crystal; system; functional; remark; result
amorphous mixed oxide of indium, gallium and zinc in the atomic proportions 2:1:3; Zn atom (bonded to 4 O at 1.84 to 2.08 Å), pristine, quenched model 2; HSE06 on r²SCAN geometries; "such values missed their lab check; a learned potential made the glass"; C_Q (e²qQ/h) of ⁶⁷Zn -27.0 MHz
Mn at the Σ3 (111)[1-10] symmetric tilt grain boundary (coherent twin) in fcc Cu; substituting for Cu, 1.51 solute atoms per nm²; DFT-PBEsol; the solute's site lies off the boundary plane; μ(Mn solute) 3.47 μB